Calculated properties

ωB97M-V//ωB97X-D3(BJ) run on gas-phase dissociation Cp⁺ → C5H4⁺ (SMILES [C]1C=CC=C1) + H, parent molecule: cyclopentadienyl radical (remark: not checked against measurements) finished: D(0 K) = 5.09 eV